Computed values

1. Ti₈CoIr (No. 83), superlattice, 1/1 stacking: GGA-PBEsol cell volume per atom 15 Å^3/atom
2. Hf2Ti2In2AlGa (Pmm2), 2 + 2 superlattice: HSE06 cell volume per atom 19 Å^3/atom
3. VAgAu (No. 8), superlattice, 1/1 stacking: HSE06 (remark: doubtful: it includes the strain energy of another functional's geometry) formation energy 0.2 eV per atom
4. Y₂NiRh (No. 51), superlattice, 1/1 stacking: r²SCAN formation energy -0.5 eV per atom
5. CoCuAuNi2 (Pmn21), 2 + 2 superlattice: EAM (force field) cell volume per atom 12 Å^3/atom
6. VPd₂Pt₂ (No. 85), superlattice, 2/2 stacking: PET-OMat-S (machine-learned potential) shear modulus (VRH average) 71.33 GPa, Young's modulus (Voigt–Reuss–Hill average) 191.2 GPa, VRH Poisson's ratio 0.340, speed of sound (longitudinal, polycrystalline) 4.498 km/s, polycrystalline transverse sound velocity 2.215 km/s, Debye characteristic temperature from elastic data 300.6 K
7. MnCo₃Ga₄ (No. 123): GGA-PBEsol cell volume per atom 12 Å^3/atom
8. Mn2Fe4SiGe (P4/mmm), 1 + 1 superlattice: PBEsol+DMFT largest lasting magnetic moment of any d shell in the paramagnetic regime 2.356 μ_B, maximum equal-time d-shell moment 2.851 μ_B
9. Sr3Ca3SeTeS4 (P1), 1 + 1 superlattice: GGA-PBEsol cell volume per atom 27 Å^3/atom
10. InBiTe₂ (No. 166): PET-OMAD-S+D3(BJ) (machine-learned potential) B_0 43 GPa
11. CsCl-type RhGa: HSE06 N(E) within ~0.4 eV of E_F 0.287 states/eV per atom
12. MgZn₃Hg₂Te₂Se₄ (No. 8): HSE06 formation energy -0.7 eV per atom
13. CoPt2NiAl4 (Pmmm): rVV10 formation energy -0.7 eV per atom
14. Na₂ZnFeF₆ (No. 38), superlattice, 2/2 stacking: WC maximum atom-resolved spin moment 3.643 μ_B
15. B1 CaO: MVS directionally averaged hole effective mass (harmonic mean) 0.885 m_0
16. TaCo₄Cu (No. 216): r²SCAN formation energy 0.0 eV per atom